Simulation summary

Task: estimate the r2SCAN+D3(BJ) result for N_Se (site 1 of 2) in Pt3S2Se2Te2 (P3m1, no. 156) (1/8 substitution).
Answer: DOS within ~0.4 eV of E_F 0.241 states/eV per atom

Q: What does r2SCAN+SOC give for Al_Ga in GaSc3O (P6_3/mmc, no. 194) (1/6 substitution)?
A: The DOS within ~0.4 eV of E_F is 0.772 states/eV per atom.

Task: estimate the DFT-HSE06 result for Sc3Ca2Se6 (C2/m, no. 12).
Answer: DOS within ~0.4 eV of E_F 0.282 states/eV per atom

Q: What does r2SCAN+D3(BJ)-ATM give for N_S in AgZr2S4 (Fd-3m, no. 227) (1/32 substitution)?
A: The DOS within ~0.4 eV of E_F is 0.366 states/eV per atom.